| Crystal | Functional | Result |
|---|---|---|
| Ar(100)/BaHI(001) heterostructure | r²SCAN+rVV10 with HSE06 band edges | hole barrier from Ar into BaHI -4.86 eV; electron barrier from BaHI into Ar 2.05 eV |
| K2Te(111)/Na3P(0001) heterostructure, fit 2 | r²SCAN+rVV10 with HSE06 band edges | hole barrier from K2Te into Na3P -1.04 eV; electron barrier from Na3P into K2Te 0.587 eV |
| F-43m ZnS(110) on Pm-3m Ca3SnO(110) | r²SCAN+rVV10 with HSE06 band edges | hole barrier from ZnS into Ca3SnO -2.34 eV; electron barrier from Ca3SnO into ZnS 0.820 eV |
| BaF2(111)/YCuS2(100) heterostructure | r²SCAN+rVV10 with HSE06 band edges | hole barrier from BaF2 into YCuS2 -4.41 eV; electron barrier from YCuS2 into BaF2 1.77 eV |
| ZnSe2(100)/orthorhombic BaTiO3(100) heterostructure | r²SCAN+rVV10 with HSE06 band edges | hole barrier from ZnSe2 into BaTiO3 1.88 eV; electron barrier from BaTiO3 into ZnSe2 0.0171 eV |
| CaAl4O7(11-1)/InSb(110) heterostructure | r²SCAN+rVV10 with HSE06 band edges | hole barrier from CaAl4O7 into InSb -3.28 eV; electron barrier from InSb into CaAl4O7 2.51 eV |
| F-43m GaP(110) on Cmc21 Si2N2O(110) | r²SCAN+rVV10 with HSE06 band edges | hole barrier from GaP into Si2N2O 1.95 eV; electron barrier from Si2N2O into GaP -2.49 eV |
| SrHCl(001)/BaS(100) heterostructure | r²SCAN+rVV10 with HSE06 band edges | hole barrier from SrHCl into BaS -1.69 eV; electron barrier from BaS into SrHCl 0.290 eV |